DFT-LDA run on boron nitride in P-6m2, No. 187 finished: bulk modulus = 156 GPa [lab value: BN (zinc blende, F-43m): bulk modulus 400 GPa (300 K)]
r2SCAN meta-GGA run on Cd5ZnS5Se in P3m1, No. 156, Cu-on-Cd substitution (Cu_Cd) (site 2 of 5), 1 out of 20 (remark: doubtful: the moment doesn't fit the electron count, so bands are partly filled on this k-mesh) finished: net spin moment of the cell = 0.778 μB, largest spin moment on one atom = 0.320 μB
DFT-LDA run on matlockite PbFCl(100) surface in P4/nmm, No. 129, slab thickness = 6.0 Å finished: electron affinity = 3.22 eV
rSCAN run on TiTa2NbC4 in P2/m, neutral Nb vacancy, 32-atom cell finished: density of states within about 0.4 eV of the Fermi level = 0.249 states/eV per atom
rev-vdW-DF2 run on GeTiO3 in R-3, No. 148, 2D sheet, 1-layer-thick film finished: mean distance to the nearest neighbour = 1.928 Å, height between the outermost atoms = 4.111 Å, lattice constant a = 5.007 Å
rev-vdW-DF2 run on Cu2ReBr6 in R-3, No. 148, 2D sheet, 2-layer stack finished: ionization potential = 5.73 eV
HSE06@PBE run on Hf2ZrS6 in C2/m, No. 12, 2D sheet, 2-layer stack finished: electron affinity = 4.87 eV
DFT (PBEsol) run on Ga5PAs4 in Cm, neutral Ga vacancy (site 4 of 5), 30-atom cell finished: mean outward shift of the defect site's first shell of neighbours = -0.275 Å, largest shift of a host atom = 0.303 Å
DFT-LDA run on TiNbB2 in Amm2 finished: density of states within about 0.4 eV of the Fermi level = 0.430 states/eV per atom
DFT (PBEsol) run on SnMgO2 in P2_1/m, No. 11, Ga-on-Sn substitution (Ga_Sn), 1 out of 8 finished: substitution energy = 0.73 eV
PBE+D3(BJ) run on SrBiO2Cl in Cmcm, (100) surface, 11.4 Å film finished: ionization potential = 5.82 eV
DFT-LDA run on WSiGe(010) surface in Pmmn, No. 59, slab thickness = 16.1 Å finished: density of states within about 0.2 eV of the Fermi level = 0.577 states/eV per atom